First-principles data

formula, space group, system, functional, result
tetragonal Ti₄Rh₅Al(110) surface, P4/mmm, thickness t = 6.2 Å, r2SCAN, surface energy 2.11 J/m2
trigonal Pb₆SSe₂Te₃, P3m1, "neutral Pb-site vacancy (V(Pb)) (site 4 of 6), 36-atom supercell, elemental reference states", r2SCAN, formation energy 2.23 eV